PBEsol on r2SCAN+rVV10 geometries predicts that an unsupported (100) nanosheet comprising 8 cationic layers of t-Hf0.5Zr0.5O2 (P42/nmc) (indexed on a 3.6 × 3.6 × 5.2 Å cell, Hf and Zr in alternate planes, with 5 H2O taken up on each face per 37 Å² cell) (remark: not checked against measurements; some molecules are loosely bound and turn easily; sensitive to the arrangement of H) has an abs(E_vac(top face) − E_vac(bottom face)) of 0.61 eV. LDA on r2SCAN+rVV10 geometries gives a free-standing (111) film of 5 cation layers cut from monoclinic (P21/c) HfO2 (with 4 HF taken up on each face per 49 Å² cell) (remark: not checked against measurements; sensitive to the arrangement of H) an abs(E_vac(top face) − E_vac(bottom face)) of 0.00 eV.